Calculated properties

[PBE+D3(BJ)] TiReSe4 [No. 187]: net magnetic moment = 0.09 μB per atom
[DFT-LDA] MnZnTe2 [No. 160] (remark: not the ground state): net magnetic moment = 1.20 μB per atom
[GGA-PBE] VMo2S6, sheet, on the lattice of VSn2S6: net magnetic moment = 0.11 μB per atom
[optB88-vdW] Hf2WTiO8 [No. 35], -3.6% uniaxial deformation along [001], cell otherwise fixed: net magnetic moment = 0.14 μB per atom